Computed values

cleavage of the Mo–O bond by aqueous H2PO4⁻ in the MoO2(OH)-OMoO2OH cluster model of MoO3, 3 further explicit waters, etchant at 1 mol/L, a path on which the metal first binds the new group / PBE0-D3(BJ)/SMD//B3LYP-D4 (remark: this method missed its lab check; the vibrations don't confirm a saddle; includes the metal's uptake of water; the metal may hold too few waters; forms with a further bridge, which can be much lower, were left out) / Gibbs energy at 25 °C of the second transition state, where the molybdenum–oxygen bond breaks, referenced to infinitely separated reactants -22.8 kJ/mol
reaction of H3O⁺(aq) with the low-k SiOCH model cluster Si(OSiH3)(OH)2-CH3 that hydrolyzes the Si–C bond, 3 further explicit waters, etchant at 1 mol/L, dissociative path / DLPNO-CCSD(T)/CBS//B3LYP-D4 plus ωB97M-V/SMD solvation (remark: this method missed its lab check; no saddle was found, so a constrained structure stands in for it; in ωB97M-V/SMD it lies below a neighboring minimum, so is no barrier from that side; probably too high, as the hydronium must stay beside the bond) / Gibbs free energy of TS2 (Si–O bond formation with H transfer) relative to the separated reactants at 25 °C 160.3 kJ/mol
aqueous cleavage of the Si-C bond of SiF-CH2 at a corner of the cage Si4(CH2)6, whose other corners bear H (a cluster model of SiC) by water, 3 further explicit waters, in pure water, associative path / r2SCAN-D4/SMD//B3LYP-D4 (remark: this method missed its lab check; in ωB97M-V/SMD it lies below a neighboring minimum, so is no barrier from that side) / ΔG(separated reactants → TS2) at 25 °C with 2 H transfers in TS2 132.9 kJ/mol
the aqueous cleavage of the Si-N bond of SiH3-NHSiH3 (a cluster model of hydrogen-rich nitride or polysilazane) by HF2⁻, 3 further explicit waters, etchant at 1 mol/L, associative path / LC-ωPBE-D3(BJ)/SMD//B3LYP-D4 (remark: this method missed its lab check; no saddle was found, so a constrained structure stands in for it) / Gibbs energy at 25 °C of the second transition state, where the silicon–nitrogen bond breaks, referenced to infinitely separated reactants 8.5 kJ/mol
SiH2(OH)–OSiH3 + HF reaction in water (Si–O cleavage, cluster model of hydrogen silsesquioxane), 3 further explicit waters, etchant at 1 mol/L, associative path / PBE0-D3(BJ)/SMD//B3LYP-D4 (remark: this method missed its lab check; in ωB97M-V/SMD it lies below a neighboring minimum, so is no barrier from that side) / G(TS2) − G(separated reactants) for H transfer at 25 °C 31.7 kJ/mol / Gibbs energy ΔG of the Si–O bond-breaking transition state TS3 at 25 °C referenced to infinitely separated reactants 33.1 kJ/mol
scission of the Si-N bond of Si(NH2)2(OH)-NHSiH3 (a Si3N4 model cluster) by HF2⁻ in aqueous solution, 3 further explicit waters, etchant at 1 mol/L, associative path / ωB97M-V/C-PCM//B3LYP-D4 (remark: this method missed its lab check; in ωB97M-V/SMD it lies below a neighboring minimum, so is no barrier from that side) / G(TS2) − G(separated reactants) for H transfer at 25 °C 49.6 kJ/mol / free energy of the H-transfer transition state TS3 relative to the isolated reactants at 25 °C 52.4 kJ/mol / G(TS4) − G(separated reactants) for Si-N cleavage at 25 °C 14.0 kJ/mol
aqueous-phase reaction of H2O with Ge(GeH3)3-GeH3 (Ge cluster model) that breaks the Ge-Ge bond, 3 further explicit waters, in pure water, direct path with no adduct / PBE0-D3(BJ)/SMD//B3LYP-D4 (remark: this method missed its lab check; in ωB97M-V/SMD it lies below a neighboring minimum, so is no barrier from that side) / G(TS2) − G(separated reactants) for H transfer at 25 °C 160.0 kJ/mol / free energy of the H-transfer transition state TS3 relative to the isolated reactants at 25 °C 154.3 kJ/mol
the aqueous cleavage of the Si-Si bond of Si(SiH3)2(OH)-SiH3 (a cluster model of silicon) by HF, 1 further explicit water, etchant at 1 mol/L, associative path / PBE0-D3(BJ)/SMD//B3LYP-D4 (remark: this method missed its lab check; no saddle was found, so a constrained structure stands in for it) / Gibbs free energy of TS2 (Si–Si cleavage and H transfer) relative to the separated reactants at 25 °C 148.9 kJ/mol
the aqueous cleavage of the B-N bond of B(OH)2-NHSiH3 (a cluster model of SiBN) by F⁻, 3 further explicit waters, etchant at 1 mol/L, associative path / LC-ωPBE-D3(BJ)/SMD//B3LYP-D4 (remark: this method missed its lab check; in ωB97M-V/SMD it lies below a neighboring minimum, so is no barrier from that side) / G(TS2) − G(separated reactants) for H transfer at 25 °C 66.5 kJ/mol
the aqueous oxidation of the Ge-H bond of GeF3-H by H2O2, 3 further explicit waters, etchant at 1 mol/L, multistep oxidation / ωB97M-V/SMD//B3LYP-D4 (remark: this method missed its lab check; in ωB97M-V/SMD it lies below a neighboring minimum, so is no barrier from that side) / G(TS2) − G(separated reactants) for H transfer at 25 °C 33.7 kJ/mol
scission of the Si-N bond of Si(NH2)2(OH)-N(SiH3)2 (a Si3N4 model cluster) by HF2⁻ in aqueous solution, 3 further explicit waters, etchant at 1 mol/L, associative path / ωB97M-V/SMD//B3LYP-D4 (remark: this method missed its lab check; in ωB97M-V/SMD it lies below a neighboring minimum, so is no barrier from that side) / ΔG(separated reactants → TS2) at 25 °C with 2 H transfers in TS2 24.1 kJ/mol
aqueous cleavage of the Ti-N bond of Ti(OOH)(OH)2-NHTi(OH)3 (a cluster model of titanium nitride in peroxide) by HF with H3O⁺, 3 further explicit waters, etchant at 1 mol/L, its parts already together, a path on which the metal first binds the new group / PBE0-D3(BJ)/SMD//B3LYP-D4 (remark: this method missed its lab check; no saddle was found, so a constrained structure stands in for it; includes the metal's uptake of water; the metal may hold too few waters; forms with a further bridge, which can be much lower, were left out) / Gibbs energy at 25 °C of the second transition state, where the titanium–nitrogen bond breaks, referenced to infinitely separated reactants -26.9 kJ/mol